First-principles data

Crystal	Space group	Theory	Result
FePd7	Fm-3m	r²SCAN	volumetric mass density 11.31 g/cm^3; average nearest-neighbor distance 2.749 Å; a 7.776 Å; average Fe-site bond length (12 nearest neighbors) 2.749 Å
Al4NiPt	P4/mmm	r²SCAN	volumetric mass density 6.236 g/cm^3; average nearest-neighbor distance 2.468 Å; average distance between Pt and its 8 nearest neighbours 2.553 Å; average distance between Ni and its 8 nearest neighbours 2.451 Å